Compound	Symmetry	Method	Remark	Energy of mixing from Ti3InN and Ti3GaN in the Pm-3m structure [meV/atom]
Ti₆InGaN₂	Fm3̄m, No. 225	PET-OMAD-S (machine-learned potential)	doubtful: the cell and its end members may not have kept one structure	6.150